Calculated properties

orthorhombic Ag1 Co1 Sb1 Sn1 in Pmn21
functional: DFT (PBE)
density of states within about 0.2 eV of the Fermi energy: 0.609 states/eV per atom
degree of spin polarisation around EF: -13.68 %
largest local magnetic moment (spin contribution): 0.750 μ_B

cubic Ni4 Sn1 Zr1 in F-43m
functional: DFT (PBEsol)
density of states within about 0.2 eV of the Fermi energy: 0.956 states/eV per atom

monoclinic Cu2 H1 in C2/m, in the V2H lattice
functional: vdW-DF-cx
density of states within about 0.2 eV of the Fermi energy: 0.184 states/eV per atom
average Fermi velocity: 8.708 10⁵ m/s

hexagonal Sc1 Te4 V1 in P-6m2
functional: DFT (LDA)
density of states within about 0.2 eV of the Fermi energy: 0.591 states/eV per atom
degree of spin polarisation around EF: -1.19 %
largest local magnetic moment (spin contribution): 1.178 μ_B

NaCl-type lanthanum monotelluride
functional: PBEsol+SOC
density of states within about 0.2 eV of the Fermi energy: 0.731 states/eV per atom
average Fermi velocity: 6.040 10⁵ m/s

NiCuAl in Cm, -1.2% uniaxial strain along [001]
functional: DFT (PBEsol)
density of states within about 0.2 eV of the Fermi energy: 0.504 states/eV per atom

tetragonal Ga2 Zr3 in P4/mbm, applied [100]–[001] shear of +3%
functional: DFT (r2SCAN)
density of states within about 0.2 eV of the Fermi energy: 1.049 states/eV per atom
strain energy: 5.055 meV per atom
shear stress τ: 2.725 GPa

Fe3Ni2 in Fmmm, +1% biaxial strain in the (001) plane
functional: DFT (PBEsol)
density of states within about 0.2 eV of the Fermi energy: 1.048 states/eV per atom
largest local magnetic moment (spin contribution): 2.439 μ_B
strain energy: 1.948 meV per atom
average in-plane normal stress (+ tensile, − compressive): 2.940 GPa
experimental value: unstrained Fe0.6Ni0.4 (alloy, Fm-3m): ordered moment = 2.44 μB (polycrystal, for Fe, 298 K, disordered, neutron scattering)

BaAl4 in I4/mmm
functional: SCAN
density of states within about 0.2 eV of the Fermi energy: 0.253 states/eV per atom

rocksalt zirconium mononitride in Fm-3m
functional: DFT (PBE)
density of states within about 0.2 eV of the Fermi energy: 0.337 states/eV per atom
average Fermi velocity: 10.11 10⁵ m/s

HfTi2TaSi4 in Pmmm, at 8 GPa
functional: LAK
density of states within about 0.2 eV of the Fermi energy: 0.497 states/eV per atom

W3Re7 in P3m1
functional: DFT (r2SCAN)
density of states within about 0.2 eV of the Fermi energy: 0.869 states/eV per atom

rhombohedral Au1 Pd1 in R-3m, (0001) in-plane biaxial strain of +2.25%, no out-of-plane cell relaxation
functional: DFT (PBE)
density of states within about 0.2 eV of the Fermi energy: 0.657 states/eV per atom
average Fermi velocity: 4.944 10⁵ m/s

tetragonal Br1 O2 W1 in P4/mmm
functional: PBE+U
density of states within about 0.2 eV of the Fermi energy: 0.453 states/eV per atom
average Fermi velocity: 5.822 10⁵ m/s

tetragonal Co1 Mn2 Pd1 in P4/mmm
functional: r2SCAN+rVV10
density of states within about 0.2 eV of the Fermi energy: 0.354 states/eV per atom
average Fermi velocity: 4.885 10⁵ m/s
degree of spin polarisation around EF: 41.71 %
largest local magnetic moment (spin contribution): 3.671 μ_B

cubic C1 N3 Ta4 in Pm-3m
functional: DFT (PBEsol)
density of states within about 0.2 eV of the Fermi energy: 0.419 states/eV per atom